First-principles data

Calculations on tetragonal Ba2 Sr1 Zn1 [No. 123] with PET-MAD-S 1.6 (machine-learned potential) yield a C44 of 10.03 GPa, a ν_H of 0.311, a polycrystalline P-wave velocity of 2.316 km s⁻¹, a transverse wave speed c_T in a polycrystalline solid of 1.213 km s⁻¹ and a θ_D from the mean sound velocity of 112.5 K.
Calculations on ZrPd2P2 [P-3m1] with SevenNet-0 (machine-learned potential) yield a C44 of 36.77 GPa, a ν_H of 0.410, a polycrystalline P-wave velocity of 5.100 km s⁻¹, a transverse wave speed c_T in a polycrystalline solid of 1.989 km s⁻¹ and a θ_D from the mean sound velocity of 261.9 K.
With DFT (PBEsol), we obtain for trigonal Cl6 K1 Na1 Te1 [No. 149] a C44 of 5.72 GPa, a maximum phonon frequency at Γ (simulation cell) of 275.3 1/cm, a ν_H of 0.327, a polycrystalline P-wave velocity of 2.649 km s⁻¹, a transverse wave speed c_T in a polycrystalline solid of 1.343 km s⁻¹ and a θ_D from the mean sound velocity of 142.6 K.
With PET-OMAD-S (machine-learned potential), we obtain for trigonal C1 N1 Ta2 Ti2 [No. 156] (remark: doubtful: the cell is unstable against strain in DFT) a C44 of 65.87 GPa, a ν_H of 0.297, a polycrystalline P-wave velocity of 5.446 km s⁻¹, a transverse wave speed c_T in a polycrystalline solid of 2.928 km s⁻¹ and a θ_D from the mean sound velocity of 414.7 K.
With PET-MAD-S 1.6 (machine-learned potential), we obtain for tetragonal C6 Mo1 Ti3 Zr2 [No. 123] a C44 of 144.3 GPa, a ν_H of 0.217, a polycrystalline P-wave velocity of 8.632 km s⁻¹, a transverse wave speed c_T in a polycrystalline solid of 5.187 km s⁻¹ and a θ_D from the mean sound velocity of 762.5 K.
With DFT (PBEsol), we obtain for rhombohedral Br1 Ca2 N1 [No. 166] a C44 of 33.11 GPa, a maximum phonon frequency at Γ (simulation cell) of 450.8 1/cm, a ν_H of 0.234, a polycrystalline P-wave velocity of 5.578 km s⁻¹, a transverse wave speed c_T in a polycrystalline solid of 3.285 km s⁻¹ and a θ_D from the mean sound velocity of 400.1 K.
Calculations on tetragonal Al5 Cu1 Ti2 [No. 123] with EAM (force field) yield a C44 of 37.22 GPa, a ν_H of 0.294, a polycrystalline P-wave velocity of 5.247 km s⁻¹, a transverse wave speed c_T in a polycrystalline solid of 2.832 km s⁻¹ and a θ_D from the mean sound velocity of 370.6 K.
With r2SCAN meta-GGA, we obtain for cubic Ge1 Ir1 V1 [No. 216] a C44 of 95.07 GPa, a ν_H of 0.337, a polycrystalline P-wave velocity of 5.345 km s⁻¹, a transverse wave speed c_T in a polycrystalline solid of 2.650 km s⁻¹ and a θ_D from the mean sound velocity of 349.4 K.
Calculations on tetragonal Mn4 Ni1 Pd3 [No. 123] with MACE-MPA-0 (machine-learned potential) yield a C44 of 93.36 GPa, a ν_H of 0.354, a polycrystalline P-wave velocity of 5.051 km s⁻¹, a transverse wave speed c_T in a polycrystalline solid of 2.399 km s⁻¹ and a θ_D from the mean sound velocity of 329.1 K.
Calculations on MgBePb2As4 [I-4] with DFT (PBEsol) yield a C44 of 31.08 GPa, a ν_H of 0.307, a polycrystalline P-wave velocity of 3.714 km s⁻¹, a transverse wave speed c_T in a polycrystalline solid of 1.959 km s⁻¹ and a θ_D from the mean sound velocity of 220.7 K.
With EAM (force field), we obtain for Co2Pt2NiAl [P4mm] (remark: doubtful: it relaxed to a cell whose proportions differ from the given one's by over 8%) a C44 of 72.88 GPa, a ν_H of 0.343, a polycrystalline P-wave velocity of 4.202 km s⁻¹, a transverse wave speed c_T in a polycrystalline solid of 2.054 km s⁻¹ and a θ_D from the mean sound velocity of 291.4 K.
With SevenNet-l3i5 (machine-learned potential), we obtain for tetragonal Au3 V1 [No. 139] (remark: not the ground state; doubtful: it relaxed to a cell whose proportions differ from the given one's by over 8%) a C44 of 50.87 GPa, a ν_H of 0.409, a polycrystalline P-wave velocity of 3.245 km s⁻¹, a transverse wave speed c_T in a polycrystalline solid of 1.275 km s⁻¹ and a θ_D from the mean sound velocity of 166.6 K.
With SevenNet-l3i5 (machine-learned potential), we obtain for rhombohedral Mn3 Si1 V2 [No. 166] a C44 of 65.84 GPa, a ν_H of 0.318, a polycrystalline P-wave velocity of 6.470 km s⁻¹, a transverse wave speed c_T in a polycrystalline solid of 3.340 km s⁻¹ and a θ_D from the mean sound velocity of 483.9 K.
With HSE06 hybrid DFT, we obtain for ScHfIrAg [F-43m] a C44 of 58.98 GPa, a ν_H of 0.364, a polycrystalline P-wave velocity of 4.239 km s⁻¹, a transverse wave speed c_T in a polycrystalline solid of 1.962 km s⁻¹ and a θ_D from the mean sound velocity of 249.9 K.
With PET-OMat-S (machine-learned potential), we obtain for rhombohedral Al2 Ba1 Cu1 [No. 166] a C44 of 17.71 GPa, a ν_H of 0.238, a polycrystalline P-wave velocity of 4.394 km s⁻¹, a transverse wave speed c_T in a polycrystalline solid of 2.576 km s⁻¹ and a θ_D from the mean sound velocity of 290.9 K.
Calculations on tetragonal Co2 Fe1 Ga1 [No. 123] with PET-OMat-S (machine-learned potential) yield a C44 of 123.7 GPa, a ν_H of 0.301, a polycrystalline P-wave velocity of 5.780 km s⁻¹, a transverse wave speed c_T in a polycrystalline solid of 3.084 km s⁻¹ and a θ_D from the mean sound velocity of 451.2 K.
Calculations on trigonal O8 Sr1 Ti1 V2 [No. 164] with PET-MAD-S 1.6 (machine-learned potential) yield a C44 of 28.40 GPa, a ν_H of 0.310, a polycrystalline P-wave velocity of 5.934 km s⁻¹, a transverse wave speed c_T in a polycrystalline solid of 3.115 km s⁻¹ and a θ_D from the mean sound velocity of 424.3 K.
Calculations on tetragonal Al5 Hf1 Ni1 [No. 123] with PET-OMat-S (machine-learned potential) yield a C44 of 56.15 GPa, a ν_H of 0.262, a polycrystalline P-wave velocity of 5.877 km s⁻¹, a transverse wave speed c_T in a polycrystalline solid of 3.336 km s⁻¹ and a θ_D from the mean sound velocity of 436.2 K.
Calculations on tetragonal Ag1 Al1 Cu1 Pt1 [No. 131] with SevenNet-0 (machine-learned potential) yield a C44 of 46.85 GPa, a ν_H of 0.401, a polycrystalline P-wave velocity of 4.140 km s⁻¹, a transverse wave speed c_T in a polycrystalline solid of 1.685 km s⁻¹ and a θ_D from the mean sound velocity of 232.6 K.
Calculations on rhombohedral Se3 Te4 Zn7 [No. 160] with PET-MAD-S 1.6 (machine-learned potential) yield a C44 of 23.76 GPa, a ν_H of 0.280, a polycrystalline P-wave velocity of 3.977 km s⁻¹, a transverse wave speed c_T in a polycrystalline solid of 2.198 km s⁻¹ and a θ_D from the mean sound velocity of 246.1 K.
With PET-MAD-S 1.6 (machine-learned potential), we obtain for tetragonal Cd4 O5 Sr1 [No. 87] a C44 of 50.68 GPa, a ν_H of 0.313, a polycrystalline P-wave velocity of 5.139 km s⁻¹, a transverse wave speed c_T in a polycrystalline solid of 2.682 km s⁻¹ and a θ_D from the mean sound velocity of 372.7 K.
Calculations on BaScSe2 [R-3m] with PET-OMat-S (machine-learned potential) yield a C44 of 43.52 GPa, a ν_H of 0.271, a polycrystalline P-wave velocity of 4.216 km s⁻¹, a transverse wave speed c_T in a polycrystalline solid of 2.364 km s⁻¹ and a θ_D from the mean sound velocity of 260.2 K.
Calculations on trigonal As2 Ga1 In5 Sb4 [No. 156] with PET-OMat-S (machine-learned potential) yield a C44 of 17.22 GPa, a ν_H of 0.293, an empirically estimated Vickers hardness of 2.882 GPa, a polycrystalline P-wave velocity of 3.498 km s⁻¹, a transverse wave speed c_T in a polycrystalline solid of 1.893 km s⁻¹ and a θ_D from the mean sound velocity of 195.5 K.
With EAM (force field), we obtain for tetragonal Ag1 Pt1 Zr4 [No. 123] a C44 of 61.02 GPa, a ν_H of 0.402, a polycrystalline P-wave velocity of 4.176 km s⁻¹, a transverse wave speed c_T in a polycrystalline solid of 1.694 km s⁻¹ and a θ_D from the mean sound velocity of 206.3 K.
With PET-MAD-S 1.6+D3(BJ) (machine-learned potential), we obtain for tetragonal Cd1 Ge1 In2 N4 [No. 121] a C44 of 91.38 GPa, a ν_H of 0.324, a polycrystalline P-wave velocity of 5.776 km s⁻¹, a transverse wave speed c_T in a polycrystalline solid of 2.949 km s⁻¹ and a θ_D from the mean sound velocity of 406.2 K.
With Stillinger-Weber (force field), we obtain for trigonal ordered HgSe0.125Te0.875 [No. 156] a C44 of 13.35 GPa, a ν_H of 0.346, a polycrystalline P-wave velocity of 2.789 km s⁻¹, a transverse wave speed c_T in a polycrystalline solid of 1.352 km s⁻¹ and a θ_D from the mean sound velocity of 141.1 K.
With PET-OMat-S (machine-learned potential), we obtain for trigonal Hg6 S5 Te1 [No. 156] a C44 of 13.24 GPa, a ν_H of 0.351, a polycrystalline P-wave velocity of 2.989 km s⁻¹, a transverse wave speed c_T in a polycrystalline solid of 1.431 km s⁻¹ and a θ_D from the mean sound velocity of 156.9 K.
Calculations on tetragonal Ag1 Hf1 Zn4 [No. 123] with PET-MAD-S 1.6 (machine-learned potential) yield a C44 of 67.67 GPa, a ν_H of 0.330, a polycrystalline P-wave velocity of 3.866 km s⁻¹, a transverse wave speed c_T in a polycrystalline solid of 1.946 km s⁻¹ and a θ_D from the mean sound velocity of 259.5 K.
With PET-OMat-S (machine-learned potential), we obtain for tetragonal Ag1 Al3 Co2 [No. 123] a C44 of 71.81 GPa, a ν_H of 0.288, a polycrystalline P-wave velocity of 5.794 km s⁻¹, a transverse wave speed c_T in a polycrystalline solid of 3.163 km s⁻¹ and a θ_D from the mean sound velocity of 443.6 K.
With PET-MAD-S 1.6 (machine-learned potential), we obtain for trigonal Al8 Ba1 La3 [No. 156] a C44 of 37.43 GPa, a ν_H of 0.242, a polycrystalline P-wave velocity of 4.457 km s⁻¹, a transverse wave speed c_T in a polycrystalline solid of 2.602 km s⁻¹ and a θ_D from the mean sound velocity of 301.4 K.
With DFT (PBEsol), we obtain for GaAlAsSb [R3m] a C44 of 29.79 GPa, a ν_H of 0.267, an empirically estimated Vickers hardness of 4.901 GPa, a polycrystalline P-wave velocity of 4.658 km s⁻¹, a transverse wave speed c_T in a polycrystalline solid of 2.626 km s⁻¹ and a θ_D from the mean sound velocity of 294.0 K.
Calculations on tetragonal Au1 In3 Sb2 Te2 [No. 115] with optB88-vdW yield a C44 of 18.64 GPa, a ν_H of 0.339, a polycrystalline P-wave velocity of 3.114 km s⁻¹, a transverse wave speed c_T in a polycrystalline solid of 1.537 km s⁻¹ and a θ_D from the mean sound velocity of 155.3 K.